DFT results

r²SCAN gives SnGe4Si7 (space group P3m1) an E_f of 0.06 eV per atom.
r²SCAN predicts that Cd2Ga2Sn3 (space group P-1) has a volume of 24.3 Å3/atom.
GGA-PBEsol predicts that NdBiSbO4Cl (space group I4/mmm) has a net magnetic moment μ of 0.37 Bohr magnetons per atom.
HSE06+D3 gives Se2S (space group P1) (-1.2% (001) biaxial strain) a conduction-band effective mass of 0.47 m₀.
HSE06 gives LaAg5 (space group F-43m) a lowest optical-branch frequency at the BZ center (negative for an imaginary mode) of 56.01 cm-1.
AK13 predicts that C30H18 (space group C2/c) (at 8 gigapascals) has a hole eff. mass (directional harmonic avg.) of 1.197 m₀.
rev-vdW-DF2 predicts that GaAl3N3Sb (space group P3m1) has a volume of 14.6 Å3/atom.
PET-OMat-S (machine-learned potential) predicts that FePdPtAu5 (space group Pmm2) (remark: not the ground state) has a modulus of rigidity (Hill average) of 25.43 GPa, a modulus of elasticity (Hill average) of 72.20 GPa, a Poisson's ratio (Voigt–Reuss–Hill average) of 0.420, a longitudinal sound speed in the polycrystalline material of 3.316 km s⁻¹, a transverse sound velocity v_t of the polycrystalline aggregate of 1.233 km s⁻¹ and a Debye temperature (elastic) of 163.2 K.
r²SCAN+D3(BJ) gives 6R-tantalum disulfide a cell length a of 3.342 Å, a lattice parameter c of 35.72 Å, a mass density of 7.070 g/cm^3, an average nearest-neighbor distance of 2.464 Å, a minimum first-shell coordination distance d_min of S of 2.459 Å and a longest S–X distance (X = first-shell neighbor) of 2.472 Å. In experiments on TaS2 (R3m), a = 3.34 Å (6R). In experiments on TaS2 (hexagonal), the density is 6.86 g/cm³ (298 K).
HSE06 gives Hf2CrIr (space group P4/mmm) an E_f of -0.42 eV per atom.
DD-r²SCANH gives carbon ditelluride (CTe2) (space group P42/mnm) a computed band gap of 2.49 eV.
r²SCAN predicts that Ti3TaAl2N2 (space group P-3m1) (uniaxial strain ∥ [11-20]: -1.5%) has an average lateral strain of 0.346 %.
r²SCAN50 predicts that BaNiO2 (space group Cmcm) (+2.4% biaxial (100) strain at constant perpendicular cell length) has a computed E_g^dir of 6.741 eV.
GGA-PBEsol gives SrCuO6I (space group P-31c) (-3% (0001) biaxial strain) an energy relative to the unstrained structure of 18.29 meV atom⁻¹ and a half-trace of the in-plane stress tensor (compression negative) of -7.180 GPa.
WC predicts that W2RuCo3 (space group R-3m) (lattice fixed to that of Nb2RuCo3) has a net magnetic moment μ of 0.44 Bohr magnetons per atom.
LDA+SOC predicts that Ir3Pt4Cu (space group P4/mmm) has an electronic density of states near the Fermi level (within about 0.2 eV) of 1.280 states/eV per atom.
GW (G₀W₀@r²SCAN) gives C16H22O8 (space group P-1) a computed E_g^dir of 5.484 eV.
rev-vdW-DF2 gives Hf2ZrSe4Te2 (space group P-3m1) a volume of 26.7 Å3/atom.
DD-RSH-CAM gives Sr2HfSnO6 (space group C2/m) (at 10 gigapascals) a computed band gap of 7.76 eV.
r²SCAN gives MgHg2Te3 (space group Cmc21) (remark: doubtful) a computed E_g^dir of 0.708 eV.
PBEsol+SOC predicts that Ca2CuAgCoO2S2 (space group I-4m2) has a net magnetic moment μ of 0.20 Bohr magnetons per atom.
LMBJ gives BeMg2SSe2 (space group Imm2) a computed band gap of 3.93 eV.
r²SCAN gives U2Nb (space group I4/mmm) an electronic density of states near the Fermi level (within about 0.2 eV) of 2.148 states/eV per atom and a ⟨v_F⟩ of 2.219 10⁵ m/s.
r²SCAN predicts that monoclinic niobium ditelluride (-0.5% (100) biaxial strain) has an electronic density of states near the Fermi level (within about 0.2 eV) of 0.412 states/eV per atom.